WAg2Cu (space group P4/mmm) | LDA (remark: doubtful) | density of states within about 0.2 eV of the Fermi energy 0.563 states/eV per atom | average Fermi velocity 4.587 10⁵ m/s
Ta₂ZnAl (space group Amm2, #38), (001) in-plane biaxial strain of +3% | rev-vdW-DF2 | density of states within about 0.2 eV of the Fermi energy 0.492 states/eV per atom | average Fermi velocity 3.751 10⁵ m/s
ZrNb₃C₂N₂ (space group P3m1, #156) | PBEsol | C33 742.9 GPa | C44 65.45 GPa | Poisson's ratio (Voigt–Reuss–Hill average) 0.305 | speed of sound (longitudinal, polycrystalline) 7.630 km/s | S-wave velocity of the polycrystalline material 4.038 km/s | ΘD (elastic) 598.2 K
PbGe₄Si (space group P3m1, #156) | MACE-MPA-0 (machine-learned potential) (remark: without LO-TO splitting) | highest-frequency Γ mode without LO–TO splitting 327 1/cm
BTeF (space group P3m1, #156) | r²SCAN+D3(BJ) | min. optical phonon freq. at Γ (imag. as negative) 188.2 1/cm
InTeS (space group Cmcm, #63), external pressure of 1.5 GPa | r2SCAN | min. optical phonon freq. at Γ (imag. as negative) -64.50 1/cm
YPdAg4 (space group R3m) | r²SCAN-L | density of states within about 0.2 eV of the Fermi energy 0.558 states/eV per atom
HfZr2PbO8 (space group I-42m) | SevenNet-l3i5 (machine-learned potential) | frequency of the highest optical mode at Γ in the computed cell 668.5 1/cm